First-principles data

Crystal & Symmetry & System & Method & Remark & Site-projected net spin of p character (PAW sphere) [electrons] \\
\hline
α-quartz GeO2 & P3121 & defect pair of H at an interstitial site and the O vacancy (H_i–V_O), charge 0, spin 1/2, about C1 symmetry, nucleus: O with 2 Ge at 1.73 to 1.79 Å, 1.79 Å from the atom with the most spin & hybrid DFT (HSE06) & this charge is never the stable one & 0.060 \\